Calculated properties

Experiment gives FeHoO3 (Pnma) a saturation moment per atom of 0.0082 μB (orthoferrite, in a saturating field, weak ferromagnetic moment of canted antiferromagnet). FeHoO3 perovskite was studied in r²SCAN (remark: 4f moments left out), where its magnetization M equals 0.00 Bohr magnetons per atom.
Ti2GeSi3 in Amm2, No. 38 was studied in r²SCAN, where its D_calc equals 4.77 g/cm³, its formation energy with respect to competing phases equals 49 meV atom⁻¹, its cohesive energy of the solid equals 5.03 eV atom⁻¹ and its density of states at the Fermi level equals 0.24 per eV per atom.
When YB4 (P4/mbm) is measured, the linear thermal expansion coefficient is 7.68 10⁻⁶/K (293 to 1273 K). YB4 in P4/mbm, No. 127 was studied in r2SCAN, quasi-harmonic to first order, where its mean linear thermal expansion coefficient at 300 K from r2SCAN equals 5.5 ppm/K, its mean α_L (r²SCAN, 300–1000 K) equals 7.6 ppm/K, its average Grüneisen parameter at 300 K (r2SCAN) equals 1.25 and its isochoric temperature derivative of pressure at 300 K from r2SCAN equals 2.93 MPa/K.
Within r2SCAN+U with independent particles and r2SCAN+U's gap, at long wavelengths, V4Ti2O9 in P-3c1, No. 165 (gap: own, wavelength: 1200, thickness: 50) is found to have an independent-particle refractive index in the long-wavelength limit of 3.11 and a zero-frequency birefringence at the independent-particle level of 0.765.
Within r²SCAN, the (221) surface of L12 MnPd3 in Pm-3m is found to have a γ_surf of 1.68 J/m2.
AlAg2BS4 in I-4, No. 82 was studied in HSE, where its volume equals 18.7 Å³/atom.
Within r²SCAN, Sc4PbSe3 in I4/mmm, No. 139 is found to have a magnetization M of 0.00 Bohr magnetons per atom.
Within HSE, SnHgCu2TeS3 in Cm, No. 8 is found to have a computed direct band gap of 0.63 eV and a D_calc of 5.89 g/cm³.
Zr3Ni34O40 in I4/mmm, No. 139 was studied in r2SCAN+U, where its r2SCAN+U BTE phonon MFP at 50% thermal conductivity accumulation at 300 K equals 141.7 nm and its 4-phonon to total scattering rate ratio τ_4ph⁻¹/τ_tot⁻¹ for heat-carrying modes (phonon BTE, r2SCAN+U, 300 K) equals 5.2 %.
The (110) surface of Ag3AsSe4 in Pmn21 was studied in r2SCAN+rVV10, where its γ_surf equals 0.35 J/m2.
alpha-GaGeTe was studied in HSE, where its computed E_g equals 0.90 eV.
V2B3 in Cmcm, No. 63 (spin-orbit: if heavy) was studied in r²SCAN, where its ρ_el-ph (T = 300 K, lowest-resistivity direction) equals 10.65 uOhm cm, its ρ_max/ρ_min over crystal directions equals 1.57, its Ziman resistivity ρ_e-ph at T = 77 K (r²SCAN plus SOC correction, if any) equals 0.48 uOhm cm, its relative increase in electron-phonon resistivity with temperature at 300 K in r²SCAN (spin-orbit correction included, if any) equals 0.489 % per K, its Drude relaxation time at 300 K (r2SCAN, with any spin-orbit correction) equals 17.8 fs and its unscreened free-carrier plasma energy (r2SCAN meta-GGA, any SOC correction included) equals 4.60 eV.
La2Pt3P in Fmmm was studied in r2SCAN, with independent particles, where its imaginary refractive index k of the film at 365 nm equals 2.34 and its n (film, λ = 365 nm) equals 2.52.
Within r²SCAN, Y2GeSe in R-3m, No. 166 is found to have a volume of 25.1 Å³/atom.
Within r²SCAN, MgCu2SiTeSe3 in Cm, No. 8 is found to have an optical permittivity ε_opt of 7.74, a lowest Γ-point optical vibrational wavenumber of 57 1/cm, a highest zone-centre vibrational frequency including the LO shift of 414 1/cm and an inverse effective dielectric constant (1/ε_∞ − 1/ε_0) of 0.0270.
a (110)-oriented Ga2CoMn surface in P4/mmm, No. 123 was studied in r²SCAN, where its work function φ equals 4.64 eV.
Within r²SCAN, Na2CdSiO4 in I-42m is found to have a bulk modulus B_0 of 86 GPa.
ZnPr2Sb4 in P-4m2, No. 115 was studied in r²SCAN, where its enthalpy of formation equals -0.87 eV atom⁻¹.
CuPt-ordered AlGaAs2 was studied in HSE06 with spin-orbit coupling, where its E_g,dir − E_g (HSE06+SOC) equals 0.00 eV and its HSE06 band gap reduction due to spin-orbit coupling equals 0.11 eV.
Within r²SCAN, Cu2YP2 in P-3m1, No. 164 is found to have a D_calc of 5.49 g/cm³, a formation energy with respect to competing phases of -7 meV atom⁻¹, a cohesive energy of the solid of 4.58 eV atom⁻¹ and a density of states at the Fermi level of 0.46 per eV per atom.
Within r2SCAN+rVV10, Al2AsP in P-4m2, No. 115 is found to have an enthalpy of formation of -0.66 eV atom⁻¹.
Within r2SCAN, harmonic, Zn11NiTb in C2/m, No. 12 is found to have a maximum phonon frequency (r2SCAN) of 292 1/cm, a lowest phonon frequency at cell-doubling wave vectors from r2SCAN (negative values denote imaginary modes) of 35 1/cm, a first phonon band gap edge ratio from r2SCAN (upper/lower, 1 when there is no gap) of 1 and a harmonic ρc_v(298 K) from r2SCAN of 2.699 MJ/(m³·K).
Within r²SCAN, the (001) surface of TiWRe in Cmcm is found to have a work function φ of 4.75 eV.
The (110) surface of chalcopyrite MgSiAs2 in I-42d was studied in r2SCAN+rVV10, where its VBM depth below vacuum equals 5.49 eV.